G0W0's levels and their symmetry (from r2SCAN, with HSE06's spin-orbit coupling) predicts that magnesium palladium telluride (MgPdTe) in #216 (start: r²SCAN) has a margin of the class by G0W0 of 0.59 eV and an inversion energy by G0W0 (negative if inverted) of -1.48 eV. G₀W₀@HSE06 with spin-orbit coupling gives cadmium tin arsenide (CdSnAs) in #164 (start: HSE06) a margin of the class by G0W0 of 0.22 eV. G₀W₀@HSE06 with spin-orbit coupling gives CaGe₂As₂ in #166 (start: HSE06) a margin of the class by G0W0 of 0.15 eV and an inversion energy by G0W0 (negative if inverted) of 0.15 eV. G₀W₀@HSE06 with spin-orbit coupling gives Y3HfPt4PbBi3 in P-43m (start: HSE06) a margin of the class by G0W0 of 0.75 eV, an inversion energy by G0W0 (negative if inverted) of -0.75 eV and a lasting inversion energy by G0W0 of -0.75 eV. G0W0's levels and their symmetry (from r2SCAN, with HSE06's spin-orbit coupling) gives chalcopyrite SnCdSb₂ (start: r²SCAN) a margin of the class by G0W0 of 0.06 eV and an inversion energy by G0W0 (negative if inverted) of -0.06 eV. G₀W₀@HSE06 with spin-orbit coupling gives GaHgAsTe in #156 (start: HSE06) a margin of the class by G0W0 of 0.44 eV. G₀W₀@HSE06 with spin-orbit coupling predicts that iridium germanide (Ir₃Ge₇) in #229 (start: HSE06) has a margin of the class by G0W0 of 0.00 eV, an inversion energy by G0W0 (negative if inverted) of 0.00 eV and a lasting inversion energy by G0W0 of 0.00 eV. G₀W₀@HSE06 with spin-orbit coupling gives strontium mercury arsenide (SrHg₂As₂) in #164 (start: HSE06) a margin of the class by G0W0 of 0.18 eV. G₀W₀@HSE06 with spin-orbit coupling gives the Ba-Mg-Cd-Bi compound BaMg₃Cd₂Bi₄ in #164 (start: HSE06) a margin of the class by G0W0 of 0.09 eV, an inversion energy by G0W0 (negative if inverted) of -0.41 eV and a lasting inversion energy by G0W0 of 0.00 eV. G₀W₀@HSE06 with spin-orbit coupling predicts that lithium mercury telluride (Li₂Hg₂Te₃) in #166 (start: HSE06) has a margin of the class by G0W0 of 0.32 eV, an inversion energy by G0W0 (negative if inverted) of -0.32 eV and a lasting inversion energy by G0W0 of -0.32 eV. G0W0's levels and their symmetry (from r2SCAN, with HSE06's spin-orbit coupling) predicts that the Ga-Bi compound GaBi in #58 (start: r²SCAN) has a margin of the class by G0W0 of 0.45 eV and an inversion energy by G0W0 (negative if inverted) of -0.45 eV. G0W0's levels and their symmetry (from r2SCAN, with HSE06's spin-orbit coupling) gives Na2Mg3Pb2 in Ibam (start: r²SCAN) a margin of the class by G0W0 of 0.36 eV and an inversion energy by G0W0 (negative if inverted) of -0.36 eV. G₀W₀@HSE06 with spin-orbit coupling gives Sb in #166 (start: HSE06) a margin of the class by G0W0 of 1.10 eV, an inversion energy by G0W0 (negative if inverted) of -1.10 eV and a lasting inversion energy by G0W0 of -1.10 eV. G₀W₀@HSE06 with spin-orbit coupling gives cadmium thallium arsenide (Cd₄TlAs₃) in #166 (start: HSE06) a margin of the class by G0W0 of 0.01 eV, an inversion energy by G0W0 (negative if inverted) of 0.01 eV and a lasting inversion energy by G0W0 of 0.01 eV.